1. Mn-Ni-Sn compound Mn₂NiSn₃ (Cmmm): DFT-r2SCAN universal elastic anisotropy index 0.29
2. CuLa₃GeS₇ (P6₃): r²SCAN+SOC relaxation-time-normalized electrical conductivity of the undoped crystal parallel to the a axis at 900 K 1.9e-05 ×10¹⁸ per Ω m s, σ_cc/τ at zero doping and T = 900 K 4.1e-05 ×10¹⁸ per Ω m s
3. Sr2CuAuAs2 (P-6m2): DFT-r2SCAN principal component of the electric field gradient at the gold site 52.8 ×10²¹ V/m², asymmetry parameter of the electric field gradient at Au 0.00, magnitude of the Au quadrupole coupling constant 698 MHz, highest Au NQR frequency 349 MHz
4. chalcopyrite copper gallium disulfide, r²SCAN-relaxed geometry: r²SCAN with independent particles and G0W0's gap, at 589 nm refr. index 2.81, birefringence Δn 0.0153; vs expt.: refractive index 2.67 (chalcopyrite), size of the birefringence 0.0057 (ne < no)
5. Mg-Fe-Pd-Ga compound MgFePd₄Ga₂ (P4/mmm): r²SCAN+SOC magnetocrystalline anisotropy K 0.17 MJ/m³, E_MCA 0.13 meV per magnetic atom
6. Ni-Pt-Al compound Ni₅Pt₆Al (C2/m): r²SCAN+SOC Al orbital moment for magnetization along the b axis -0.006 Bohr magnetons, μ_orb of Al (spins ∥ [0.12 0 1]) -0.001 Bohr magnetons
7. a-Se₀.₈₃Sb₀.₁₇: a learned potential (remark: the network and its density may be an artifact of the potential) ⟨r⟩ 2.210
8. Sc-Pt-In compound Sc₄PtIn₃ (P4/mmm): DFT-r2SCAN maximum spin-wave velocity 27 km s⁻¹
9. barium silver phosphide Ba₅Ag₂P (C2/c): DFT-r2SCAN average QTAIM atomic volume of Ba 38.9 Å^3, average QTAIM atomic volume of Ag 57.2 Å^3, average QTAIM atomic volume of P 43.7 Å^3
10. berthierite (FeSb₂S₄) (Pnma): DFT-r2SCAN average phonon frequency of the Fe atoms 137 cm^-1, average phonon frequency of the Sb atoms 110 cm^-1, average phonon frequency of the S atoms 219 cm^-1
11. Bi₂TeO₆ (P2₁/c): DFT-r2SCAN electron polaron effective mass 3.0 m₀
12. erbium bismuth chloride ErBiCl₆ (C2): DFT-HSE06 (remark: 4f levels left out) theoretical band gap including spin-orbit coupling 3.90 eV, theoretical E_g^dir (with SOC) 3.97 eV
13. ordered BaTe₀.₅Se₂.₅ (Cm): r²SCAN+rVV10 rms vibrational amplitude of barium along a single axis at T = 298 K 0.128 angstrom, rms vibrational amplitude of tellurium along a single axis at T = 298 K 0.122 angstrom, rms vibrational amplitude of selenium along a single axis at T = 298 K 0.121 angstrom
14. copper mercury indium sulfide Cu₂HgIn₂S₅ (Cm): GW (G0W0 from HSE06) theoretical bandgap 1.0 eV
15. RhAsS (Pca21): GW (G0W0 from r²SCAN) theoretical minimum direct energy gap 2.05 eV, theoretical band gap including spin-orbit coupling 1.62 eV, theoretical E_g^dir (with SOC) 2.04 eV; vs expt.: RhAsS (phase not stated): band gap 1.2 eV
16. Ba-Pt-Zn compound Ba₃Pt₂Zn₄ (C2/m): DFT-r2SCAN principal component of the electric field gradient at the platinum site 18.0 ×10²¹ V/m², asymmetry parameter of the electric field gradient at Pt 0.94
17. LuAlO₃ (LuAP) (Pnma): DFT-r2SCAN electron polaron effective mass 1.2 m₀, hole polaron effective mass 13 m₀
18. lanthanum gold gallium nitride La₄AuGaN (Cmcm), 197Au Mössbauer spectroscopy: DFT-r2SCAN quadrupole splitting (QS) at the Au site 4.28 mm/s, principal component of the electric field gradient at the gold site 40.3 ×10²¹ V/m², asymmetry parameter of the electric field gradient at Au 0.02
19. BaMg11Au (C2/m): DFT-r2SCAN principal component of the electric field gradient at the gold site -4.28 ×10²¹ V/m², asymmetry parameter of the electric field gradient at Au 0.24
20. Ba₂SiS₄ (barium thiosilicate) (Pnma), electrons in the conduction band: HSE06+SOC peak τ-scaled power factor σS²/τ at 900 K 29 ×10¹⁰ W/(m K² s)
21. YWC2 (Pnma), holes: r²SCAN+SOC (remark: The undoped crystal's own electrons and holes change the coefficient by 10 μV/K or more up to 10²¹ per cm³ at 300 K, up to 10²¹ at 600 K and up to 10²¹ at 900 K, and the second set's often at heavier doping and lower temperature too. Those values, of which some even have their sign reversed, hang on the overlap, and on giving electrons and holes the same relaxation time. r2SCAN can close a real gap. HSE06 gives these bands no gap) S (600 K, doping 1e+18 cm⁻³) -1 μV K⁻¹, S (600 K, doping 1e+19 cm⁻³) -1 μV K⁻¹, S (600 K, doping 1e+20 cm⁻³) -1 μV K⁻¹, S (600 K, doping 1e+21 cm⁻³) -2 μV K⁻¹
22. calcium gold fluoride CaAu₂F₈ (I422): DFT-r2SCAN principal component of the electric field gradient at the gold site -24.9 ×10²¹ V/m², asymmetry parameter of the electric field gradient at Au 0.03
23. CeYZn2As2O2 (P4mm): DFT-r2SCAN zinc 3d band centre (filled states only, valence band top at zero) -8.31 eV, arsenic 4s band centre (filled states only, valence band top at zero) -11.65 eV, arsenic 4p band centre (filled states only, valence band top at zero) -3.49 eV
24. Sc3Ir2Zn (P4/mmm), 193Ir Mössbauer spectrum: DFT-r2SCAN quadrupole splitting (QS) at the Ir site -0.30 mm/s, principal component of the electric field gradient at the iridium site -1.93 ×10²¹ V/m², asymmetry parameter of the electric field gradient at Ir 0.00